First-principles data

compound; space group; theory; optical dielectric constant (real part, 633 nm); absorptive part ε2 of the complex permittivity for 633 nm light
AuNb; P4/mmm, tetragonal; DFT-r2SCAN; -6.5; 18
Rh2Mg9Ba; I41/amd, tetragonal; DFT-r2SCAN; -10; 14
CuAsBr; R-3m, rhombohedral; r²SCAN+rVV10; 8.0; 5.2
Ce2Ni21B6; Fm-3m; DFT-r2SCAN; -3.3; 20
Sr2LaMg9; R-3m; DFT-r2SCAN; -9.9; 11
Fr2KC2O6; C2/m, monoclinic; DFT-r2SCAN; 1.5; 1.0
Ir3RhGe4; Pm, monoclinic; DFT-r2SCAN; 7.4; 16
GaZnAu4; Cmc21, orthorhombic; DFT-r2SCAN; -20; 20